DFT results

[TASK on r2SCAN+rVV10 geometries] Nb-doped 2H-MoSe2 (P63/mmc) with 3.12% of Mo sites substituted (5.0×10²⁰ cm⁻³), layered bulk, neutral dopants in a periodic supercell, undoped r2SCAN+rVV10 lattice parameters, without SOC (remark: not checked against measurements): energy of the conduction valley at 0.25 of the way from K to H relative to the band edge (undoped host) = 0.033 eV, change on doping in the energy of the conduction valley at 0.25 of the way from K to H relative to the band edge = 0.006 eV, depth of the valence valley at K below the valence band edge (undoped host) = 0.330 eV, change on doping in the depth of the valence valley at K below the valence band edge = -0.058 eV
[PBE0-D3(BJ)/SMD//B3LYP-D4] aqueous-phase Si–Cl hydrolysis of SiCl3-Cl by H2O, neat H₂O, associative path, 3 added explicit H₂O (remark: this method missed its lab check; the change with temperature is unreliable): lg(k/s⁻¹) per bond from Eyring theory in pure H2O at 80 °C = 4.0, lg(k/s⁻¹) per bond from Eyring theory in pure H2O at 160 °C = 4.3
[r2SCAN+rVV10] unsupported monoclinic θ-Al2O3(100) film (C2/m, 6 cation layers), 3 H2O adsorbed per side per 33 Å², (2×1) surface unit cell, indices of the 11.8 × 2.9 × 5.6 Å bulk cell (remark: not checked against measurements): mean cation Bader charge QB in cation layer 1 from the surface, averaged over the upper and lower faces = 2.50 e, mean cation Bader charge QB in cation layer 2 from the surface, averaged over the upper and lower faces = 2.51 e, mean cation Bader charge QB in cation layer 3 from the surface, averaged over the upper and lower faces = 2.50 e
[ωB97M-V//ωB97X-D3(BJ)] gaseous SiF(OH), name: fluoro(hydroxo)silicon (remark: not checked against measurements; more diffuse functions might bind the anion more; the ion is at best metastable): EA_adiab = -0.15 eV, vertical detachment energy (VDE) of the anion = 0.06 eV
[r2SCAN] S solute at the Σ13 (510)/[001] symmetrical tilt grain boundary of fcc Cu, areal solute density 1/0.98 nm⁻² (remark: not checked against measurements): free-surface segregation energy, ΔE_seg^FS, relative to substitutional solute in bulk Cu, for the lowest-energy site on either fracture surface (negative = segregation favored) = -2.79 eV
[PBEsol] hydroxyl-terminated monoclinic HfO2(-111) with 2.3 terminal and 2.3 bridged OH per nm², band of the bend of CH bonded to two C (the 6th highest in wavenumber of 9 such; 3 modes per cell) at the reacting site after the step OH* + aniline → NHPh* + H2O, cell area 1.3 nm² (remark: not checked against measurements; the product may have lower forms): out-of-plane IR intensity per cell = 4.2 km/mol
[ωB97M-V//ωB97X-D3(BJ)] the gas-phase dissociation BMe(OEt)⁺ → BMe + OEt⁺ (rearranged) (remark: not checked against measurements): dissociation energy (T = 0 K) = 5.37 eV
[r2SCAN ΔSCF on r2SCAN+rVV10 geometries] (2×2)-O/Ru(0001) (0.25 ML, hcp hollow), S atom (in F3S; bonded to 3 F, and to Ru of the surface) of reacted SF4 (split into F3S (on Ru) and F (on Ru)), θ = 0.99 nm⁻² (remark: its lab check passed, but had no case like this; other products may be lower): Fermi-referenced S 2p3/2 XPS binding energy calibrated to a single measured peak = 167.16 eV